Simulation summary

1. TiN [Fm-3m], Cu adatom on the (100) surface, stepped (501) surface, unreconstructed, step direction [010], 10.5 Å terrace width, Cu midway across the terrace with 8.4 Å of step per Cu, bonded to 1 N and 2 Ti on the terrace: GGA-PBEsol (remark: converged only to about 0.04 eV) work function minus that of the bare surface 0.63 eV
2. amorphous In-Ga-Zn oxide (In:Ga:Zn = 3:2:1), O atom (bonded to 2 In and 2 Zn at 1.93 to 2.29 Å) (the higher in coupling of 2 such), defect-free, quenched sample 7: r²SCAN (remark: such values missed their lab check; a learned potential made the glass) ¹⁷O quadrupole coupling constant (C_Q) 2.34 MHz, quadrupole asymmetry parameter η 0.85
3. the reaction HCOOH* → COOH* + H* on Mo(110) precovered with 5.3 I per nm², 1.12 nm² cell: RPBE//rev-vdW-DF2 (remark: the barrier may be too high, as the path starts above the reactants' lowest state; the layer rearranges into a higher form than its reference, and a lower one may exist) transition-state energy relative to the separately adsorbed products 0.92 eV, transition-state destabilisation relative to the clean surface, both energies referenced to the gas (positive = less stable) 1.08 eV
4. the reaction CH3CH2I* → CH3CHI* + H* on Ru(0001) precovered with 2.9 tmm per nm², 1.02 nm² cell, tmm: trimethylenemethane: rev-vdW-DF2 (remark: further bonds break past the saddle) C-H bond length in the transition state (breaking bond) 1.56 Å, magnitude of the imaginary frequency at the transition state in the rigid-slab approximation 1030 cm-1, net charge on the adsorbate at the saddle point (Bader partitioning) -0.08 e, zero-point energy correction to the forward activation energy -0.17 eV
5. amorphous oxide of Ga and Zn in the atomic ratio 5:1, O atom (bonded to 2 Ga and 1 Zn; 3.04 Å from the defect) (the higher in shift of 2 such) at an O vacancy with one H 2.9 Å away (charge -1; as H on metal; the missing O was bonded to 3 Ga; the metals nearest to the vacant site are Ga at 1.5 Å, Ga at 1.6 Å, Ga at 2.1 Å, Ga at 3.1 Å and Ga at 3.5 Å): r²SCAN (remark: not checked against measurements; a learned potential made the glass; metals trap two of the electrons; without the cell's charged background, about 0.2 eV higher per unit of positive charge; with the core hole its sign may differ) initial-state ΔBE(O 1s) vs. the O mean in the defect-free film -0.03 eV, ΔEB(O 1s, initial state) with respect to the same site in the defect-free cell 0.00 eV
6. Ca-doped wurtzite ZnO with Ca on 25% of cation sites, (0001) epitaxial film, -2% biaxial strain, alloy modeled by one Zn36Ca12O48 SQS, polarization reversal of 48 formula units along the lowest path found without constraints: HSE06 on r2SCAN+rVV10 geometries calculated energy gap (at the transition state) 3.13 eV
7. 4H-SiC [P63mc], lithium incorporated on the carbon sublattice (LiC), polytype 4H, site C(k), defect charge +1, Li off-site after relaxation, similar to interstitial + adjacent vacancy, free-carrier scattering excluded, 1E20 defects/cm3: PBEsol (partly with r2SCAN force constants) + T-matrix and Boltzmann transport (remark: the same calculation in r2SCAN missed its lab check on dopants that give free carriers; the defect's scattering is probably a little low; from a small supercell, whose images affect the defect strongly; sensitive to a small gap between the defect's levels) average rate of phonon scattering by defects at 2 THz from bond-stiffness changes alone 2.2 ns⁻¹, average rate of phonon scattering by defects at 3 THz from bond-stiffness changes alone 18 ns⁻¹, average rate of phonon scattering by defects at 4 THz from bond-stiffness changes alone 150 ns⁻¹, average rate of phonon scattering by defects at 6 THz from bond-stiffness changes alone 230 ns⁻¹, average rate of phonon scattering by defects at 8 THz from bond-stiffness changes alone 170 ns⁻¹, average rate of phonon scattering by defects at 12 THz from bond-stiffness changes alone 170 ns⁻¹
8. β-Si3N4, phosphorus–vacancy complex (PSi–VN), on N bonded to 3 Si at 1.74 Å on average, magnetization 1 μB per cell at charge +1 and 0 μB per cell at charge 0: HSE06 + one-dimensional multiphonon theory (remark: one charge is never the lowest (negative U); such values missed their lab check badly, and real capture can be far faster) hole trapping cross-section at 300 K, direct multiphonon mechanism, trap charge 0 before capture 1.2e-15 cm², hole trapping cross-section at 150 K, direct multiphonon mechanism, trap charge 0 before capture 1.3e-15 cm², hole trapping cross-section at 450 K, direct multiphonon mechanism, trap charge 0 before capture 1.3e-15 cm², hole capture coefficient Cp at 300 K by direct multiphonon capture, initial charge state 0 1.4e-08 cm³/s, thermal activation energy of σp near 300 K, hole capture by the defect in charge state 0 0.00 eV
9. monoclinic HfO2 [P21/c], tungsten–vacancy complex (WHf–VO), oxygen site having 4 hafnium neighbours, mean distance 2.20 Å, excess of spin-up over spin-down worth 2 μB at charge 0 and 3 μB at charge -1, charge -1 relaxed to a metastable form: HSE (remark: such energies were too low in their lab check) vertical photoionization energy for electron emission from charge state -1 1.31 eV
10. gaseous HBr, name: hydrogen bromide: binary-encounter-Bethe (BEB) theory on G0W0 levels//ωB97X-D3(BJ) (remark: not checked against measurements) electron collisional ionisation rate coefficient in a Maxwellian plasma with kT_e = 2 eV 1.1e-16 m³/s, electron collisional ionisation rate coefficient in a Maxwellian plasma with kT_e = 3 eV 1e-15 m³/s, electron collisional ionisation rate coefficient in a Maxwellian plasma with kT_e = 5 eV 7.1e-15 m³/s, electron collisional ionisation rate coefficient in a Maxwellian plasma with kT_e = 10 eV 3.6e-14 m³/s
11. (101)-oriented alpha-cristobalite SiO2 with a silanol number of 4.9 OH/nm2 (all single silanols), reaction O-ZrI3* + NH3 → O-ZrI2(NH2)* + HI (co-reactant's ligand exchange; following O-H* + ZrI4 → O-ZrI3* + HI; the grafted Zr is bonded to one O and one OH of the surface), 1.63 nm² surface cell: r2SCAN+rVV10 TS bond length of the new Zr-N bond 2.14 Å, TS bond length of the new H-O bond 1.11 Å, TS bond length of the new H-I bond 1.73 Å, TS bond length of the scissile N-H bond 1.43 Å, TS bond length of the scissile O-H bond 1.55 Å, TS bond length of the scissile Zr-I bond 4.18 Å
12. amorphous In2O3 with an amorphous HfO2 overlayer, O vacancy with 2 N in place of 2 O beside it (charge +6; 1.3 Å into the amorphous In2O3 from the interface; nearest its centre are O at 2.1 Å, In at 2.3 Å and O at 2.4 Å) in a stack: PBEsol on HSE06 geometries (remark: atoms' shifts narrowly missed their lab check; one small model of the interface; includes a wider rearrangement of the stack; an unsure alignment; atoms move off their sites) defect-induced O 1s core-level binding-energy shift without final-state effects, for an individual atom 5.9 Å from the defect centre 0.53 eV